When an added P atom (bonded to 2 O at 1.61 to 1.62 Å and 1 Si at 2.34 Å; 1.5 Å into the amorphous SiO2 from the interface) at a Si dangling bond (backed by two O and one Si) with P in place of the Si (charge 0; 1.5 Å into the amorphous SiO2 from the interface) in a stack of (110)Si/SiO2 structure is calculated with HSE06 (remark: one small model of the interface), the ground-state P partial charge from intrinsic atomic orbitals is 0.93 e.